Simulation summary

LiPd2Ga intermetallic (P4/mmm, #123); DFT (r2SCAN); net magnetic moment μ 0.00 μB/atom
antiperovskite SnCa3O; r²SCANh; net magnetic moment μ 0.00 μB/atom
ZrCa26C27Se9 (P-6m2, #187); B3LYP; net magnetic moment μ 0.00 μB/atom
Zr7N8 (zirconium nitride) (Fmm2, #42); DFT (LDA); net magnetic moment μ 0.00 μB/atom
BaCu5Al intermetallic (P-3, #147); DFT (r2SCAN); net magnetic moment μ 0.00 μB/atom
Cu9Al (Pmma); DFT (r2SCAN); net magnetic moment μ 0.00 μB/atom
Ca3Ga2P4 (calcium gallium phosphide) (C2/c, #15); DFT (r2SCAN); net magnetic moment μ 0.00 μB/atom
β-GaLiO2; DFT (r2SCAN); net magnetic moment μ 0.00 μB/atom
Al2GeS2 (P-3m1, #164); r²SCAN+D4; net magnetic moment μ 0.00 μB/atom
PaPt5Al (P4/mmm); DFT (r2SCAN); net magnetic moment μ 0.00 μB/atom
Nb4AuC3 (P63/mmc); DFT (r2SCAN); net magnetic moment μ 0.00 μB/atom
CsBa20O20 (cesium barium oxide) (P1, #1); r²SCAN+rVV10 (remark: the magnetic order is undecided); net magnetic moment μ 0.02 μB/atom
Zn2Ga4Cr3Te12 (zinc gallium chromium telluride) (C2/m, #12); r²SCAN+rVV10 (remark: the magnetic order is undecided); net magnetic moment μ 0.48 μB/atom
Al2NaKTe2Se2 (C2/c, #15); r²SCAN+rVV10; net magnetic moment μ 0.00 μB/atom
Ti3CH2 (R3m); DFT (r2SCAN); net magnetic moment μ 0.00 μB/atom
LuBa2H3O2 (Cccm, #66); DFT (r2SCAN); net magnetic moment μ 0.00 μB/atom
VSbO5 (Pnma, #62); r²SCAN+U+rVV10; net magnetic moment μ 0.00 μB/atom
Y2PtTe2 (yttrium platinum telluride) (R-3m, #166); DFT (r2SCAN); net magnetic moment μ 0.00 μB/atom
Tl3SbTeS2 (Cm, #8); r²SCAN+rVV10; net magnetic moment μ 0.00 μB/atom
CoRh2Zn (P4/mmm); DFT (r2SCAN); net magnetic moment μ 0.93 μB/atom
TlTaO4 (thallium tantalum oxide) (P2/c, #13); DFT (r2SCAN); net magnetic moment μ 0.00 μB/atom
RbZr2S4 (rubidium zirconium sulfide) (P2_1/m, #11); DFT (r2SCAN); net magnetic moment μ 0.00 μB/atom
Ba4HgFe3S8O32 (P-3, #147); r²SCAN+U (remark: the magnetic order is undecided); net magnetic moment μ 0.08 μB/atom
Mg4RuRh6P6 (magnesium ruthenium rhodium phosphide) (Im-3m, #229); DFT (PBEsol); net magnetic moment μ 0.00 μB/atom
La2CuNbO6 (lanthanum copper niobium oxide) (P2_1/c, #14); DFT (r2SCAN); net magnetic moment μ 0.00 μB/atom
BaCd2ZnTe4 (barium cadmium zinc telluride) (I-42m, #121); r²SCAN+rVV10; net magnetic moment μ 0.00 μB/atom
ZrNi4As2 (zirconium nickel arsenide) (P4_2/mnm, #136); DFT (r2SCAN) (remark: the magnetic order is undecided); net magnetic moment μ 0.08 μB/atom
Sr2CaF6 (strontium calcium fluoride) (Immm, #71); r²SCAN+rVV10; net magnetic moment μ 0.00 μB/atom
K7CuSi8 (potassium copper silicide) (Pa-3, #205); DFT (r2SCAN); net magnetic moment μ 0.00 μB/atom
Li2Ag11Te2 (lithium silver telluride) (P-3, #147); DFT (r2SCAN); net magnetic moment μ 0.00 μB/atom
TiW3 intermetallic (Fm-3m, #225); DFT (r2SCAN); net magnetic moment μ 0.00 μB/atom
Y4HfN5 (yttrium hafnium nitride) (I4/m, #87); DFT (r2SCAN); net magnetic moment μ 0.00 μB/atom